Computed values

| formula | system | functional | calculated gap between the highest occupied and lowest unoccupied levels of the thin slab before reaction, including surface states [eV] | calculated Eg of the thin slab at the TS, surface states included [eV] | calculated E_gap (thin slab, incl. surface states, products adsorbed) [eV] |
|---|---|---|---|---|---|
| α-quartz SiO2(10-10) with 7.6 vicinal silanols per nm² | etch step (*O)3Si(OH) + HF(g) → (*O)2SiF(OH) + *OH (HF breaking the Si-O back bond), lateral cell size: 1.31 nm² | r2SCAN+rVV10 | 6.44 | 6.16 | 6.31 |